{"formula": "ordered Ba0.5Ca0.5Mg2Bi2", "sg": "P2/m", "xc": "PET-OMat-S (machine-learned potential)", "remark": "without LO-TO splitting", "highest-frequency Γ mode without LO–TO splitting [cm-1]": 236}
{"formula": "tungsten", "case": "-1% equibiaxial strain in (001)", "xc": "DFT (PBEsol)", "remark": "doubtful", "energy relative to the unstrained structure [meV per atom]": 5.415}
{"formula": "TaNbO5", "sg": "Pm", "xc": "DFT (PBEsol)", "shortest center-to-vertex distance in the Ta coordination polyhedron [angstrom]": 1.928, "longest Ta bond length in the first coordination shell [angstrom]": 2.160}
{"formula": "CaTi2SnO6", "sg": "Fm-3m", "xc": "DFT (PBE)", "calculated minimum direct band gap [eV]": 1.573}
{"formula": "InNbO2Te2", "sg": "P21", "case": "[001] axis strained uniaxially by -2%", "xc": "DFT (PBEsol)", "energy relative to the unstrained structure [meV per atom]": 2.102, "uniaxial normal stress (compression negative) [GPa]": -1.504}
{"formula": "ScGaN2", "sg": "R-3m", "xc": "DFT (PBEsol)", "volume [Å^3/atom]": 10.3}
{"formula": "LuFe4P12", "sg": "Im-3", "xc": "PET-OMat-S (machine-learned potential)", "E_f [eV/atom]": -0.59}
{"formula": "TaSi2", "sg": "Fm-3m", "xc": "DFT (PBEsol)", "E_f [eV/atom]": 0.40, "lab value": "TaSi2 (hexagonal, P6222): formation enthalpy -119.3 kJ/mol"}